Computed values

DFT-LDA predicts that Rh3Ni3Ru2Al8 (space group P4/mmm) (P4/mmm order with 67% unlike pairs) (remark: doubtful: it includes the strain energy of another functional's geometry) has an E_rel (reference: P4/mmm ordering, 50% unlike pairs) of 12.44 meV/atom.